Simulation summary

compound & symmetry & case & functional & remark & average length of the germanium–sulfur bonds in this structure [Å] & average length of the vanadium–sulfur bonds in this structure [Å] \\
\hline
Ge0.875V0.125S & Pnma & random-alloy phase & r²SCAN+rVV10 & The cell didn't keep the structure that is given, since its layers have bonded to each other (one V-S contact between them has closed from 3.18 to 2.51 Å), so its values are those of a distorted form & 2.43 & 2.46 \\